NiAl(110) surface carrying 1.1 adsorbed nitrogen atoms per nm², with no adsorbates beforehand, lateral cell area of 0.92 nm² by r2SCAN+rVV10 (remark: from a provisional projection) → ICOHP_avg,before of retained Al–Ni back bonds for surface Al that ends up bonded to 1 added N -1.38 eV, average Al-Ni back-bond ICOHP after surface modification (unbroken bonds, surface Al with 1 added N) -1.13 eV